Computed values

crystal & symmetry & theory & result \\
\hline
C7H7BrSe & Pna21, #33 & r²SCAN+rVV10 shifted to the HSE06 gap & RI at 589 nm (along a) 1.92; refractive index along the b axis at 589 nm 1.70; refractive index along the c axis at 589 nm 2.15 \\
CsSmGeS4 & P212121, #19 & r²SCAN+rVV10 shifted to the HSE06 gap & RI at 589 nm (along a) 2.33; refractive index along the b axis at 589 nm 2.28; refractive index along the c axis at 589 nm 2.23 \\
KSnP & R3m, #160 & r²SCAN+rVV10 shifted to the HSE06 gap & refractive index perpendicular to the c axis at 589 nm 3.63; refractive index along the c axis at 589 nm 3.09 \\
Tl2NbOF5 & I4mm, #107 & r²SCAN+rVV10 shifted to the HSE06 gap & refractive index perpendicular to the c axis at 589 nm 1.82; refractive index along the c axis at 589 nm 1.89 \\